Calculated properties

formula, symmetry, system, method, remark, binding energy Eb (positive values indicate an attractive interaction) [eV]
Ru, P63/mmc, "Si-C pair (Si on Ru's site and interstitial C), 96-site supercell, 4.50 Å apart, sharing 1 host neighbour, C beside 6 Ru", RPBE on rescaled r2SCAN geometries, "not checked against measurements; the interaction reaches far, so further shells and periodic images may matter", 0.115